DFT results

| compound | system | functional | remark | core-level Ga 2p binding-energy shift (relative to its element's mean in the defect-free film) [eV] |
|---|---|---|---|---|
| a-InGaZnO4 (low density, 5.53 g/cc) | Ga atom (neighbours O at 1.81, 1.84, 1.86 and 1.89 Å; nearest metal Zn at 3.12 Å), defect-free, quenched sample 8 | HSE06 ΔSCF on r2SCAN geometries | not checked against measurements; a learned potential made the glass | 0.29 |